| formula | case | theory | Al-Ge bond length of the newly formed bond in the product [Å] |
|---|---|---|---|
| H-terminated Ge(111) with one H per top-layer Ge atom | reaction Ge-H* + AlMe3 → Ge-AlMe2* + CH4 (ligand exchange on a hydrogen-ended surface), periodic surface cell, 1.25 nm² | r2SCAN+rVV10 | 2.48 |